Simulation summary

| Compound | Theory | Remark | EWF [eV] |
|---|---|---|---|
| Y3Ir electrode on amorphous Al2O3 | r2SCAN meta-GGA | a learned potential made the glass; this method failed a lab check: effective work function on HfO₂ | 3.416 |
| crystalline MoNi electrode on amorphous HfO2, interfacial oxygen 4.5 nm⁻² | r2SCAN meta-GGA | a learned potential made the glass; this method failed its lab check | 4.631 |
| largely disordered MgPt electrode on amorphous HfO2 | r2SCAN meta-GGA | a learned potential made the glass; this method failed its lab check | 3.936 |
| Ni3Co electrode on amorphous ZrO2 | r2SCAN meta-GGA | a learned potential made the glass; this method failed a lab check: effective work function on HfO₂ | 4.380 |
| crystalline Pd electrode on amorphous HfO2, interfacial oxygen 2 nm⁻² | r2SCAN meta-GGA | a learned potential made the glass; this method failed its lab check | 5.702 |
| crystalline NiRh on amorphous HfO2 with 7 O/nm² between them | r2SCAN meta-GGA | a learned potential made the glass; this method failed its lab check | 5.772 |
| crystalline Nb3HfN4 electrode on amorphous Al2O3, interfacial oxygen 4.5 nm⁻² | r2SCAN meta-GGA | a learned potential made the glass; this method failed its lab check | 5.227 |
| largely disordered BeTi electrode on amorphous HfSiO4, interfacial oxygen 4.5 nm⁻² | r2SCAN meta-GGA | a learned potential made the glass; this method failed its lab check | 3.643 |